First-principles data

When the Ta_Cu–F_Cu defect pair in Cu (Fm-3m, no. 225) (supercell size: 108 sites) is calculated with r2SCAN meta-GGA (remark: this method missed its lab check on indium's pairs in Cu and Ag; the interaction reaches far, so further shells and periodic images may matter), the binding energy of the lowest-energy configuration found (positive = attractive) is 0.582 eV.